Calculated properties

r²SCAN-D4//ωB97X-D3(BJ) run on the gas-phase ion-pair formation e⁻ + IrCp(PF3) → Ir(PF3)⁺ + Cp⁻ + e⁻ (remark: not checked against measurements; a ground state's spin is unsure) finished: thermochemical threshold at 0 K = 9.91 eV
B2GP-PLYP-D3(BJ)//ωB97X-D3(BJ) run on gas-phase dissociative electron attachment e⁻ + GaEtCl → GaCl⁻ + C2H5 (remark: not checked against measurements) finished: thermochemical threshold at 0 K = 0.51 eV
ωB97M-V//ωB97X-D3(BJ) run on the gas-phase dissociative ionization e⁻ + Al(EtCp)Me2 → Al(EtCp)Me⁺ + CH3 + 2 e⁻ (remark: not checked against measurements) finished: thermochemical threshold at 0 K = 8.17 eV
B2GP-PLYP-D3(BJ)//ωB97X-D3(BJ) run on gas-phase dissociative electron attachment e⁻ + toluene → Ph + CH3⁻ (remark: not checked against measurements) finished: thermochemical threshold at 0 K = 4.40 eV
B2GP-PLYP-D3(BJ)//ωB97X-D3(BJ) run on F⁻ production by DEA to gas-phase C2F3Cl with CFClCF as the neutral fragment, parent molecule: chlorotrifluoroethylene (remark: not checked against measurements) finished: thermochemical threshold at 0 K = 2.02 eV
B2GP-PLYP-D3(BJ)//ωB97X-D3(BJ) run on gas-phase dissociative ionization e⁻ + Mo(CO)3(CNMe) → Mo(CO)2(CNMe)⁺ + CO + 2 e⁻, CNMe: methyl isocyanide (remark: not checked against measurements; a ground state's spin is unsure) finished: thermochemical threshold at 0 K = 9.00 eV
r²SCAN-D4//ωB97X-D3(BJ) run on gas-phase ion-pair formation e⁻ + RhCp(PMe3) → RhCp⁻ + PMe3⁺ + e⁻ (remark: not checked against measurements; a ground state's spin is unsure) finished: thermochemical threshold at 0 K = 8.96 eV
ωB97M-V//ωB97X-D3(BJ) run on ion-pair dissociation of gaseous SiI into Si⁺ and I⁻ by electron impact (remark: not checked against measurements) finished: thermochemical threshold at 0 K = 7.96 eV
B2GP-PLYP-D3(BJ)//ωB97X-D3(BJ) run on electron-impact ion-pair formation from gas-phase C5F10O producing CF3CFC(O)CF3⁻ and CF3⁺, parent molecule: perfluoro(3-methyl-2-butanone) (remark: not checked against measurements) finished: thermochemical threshold at 0 K = 9.09 eV
PBE0-D3(BJ)//ωB97X-D3(BJ) run on BiBr(g) + e⁻ → Bi⁻(g) + Br(g) (remark: not checked against measurements) finished: thermochemical threshold at 0 K = 1.61 eV
ωB97M-V//ωB97X-D3(BJ) run on Br⁻ production by DEA to gas-phase SnHBr2 with SnHBr as the neutral fragment (remark: not checked against measurements) finished: thermochemical threshold at 0 K = -1.36 eV
ωB97M-V//ωB97X-D3(BJ) run on gas-phase dissociative electron attachment e⁻ + As(OMe)2 → As(OMe)⁻ + OCH3 (remark: not checked against measurements) finished: thermochemical threshold at 0 K = 2.12 eV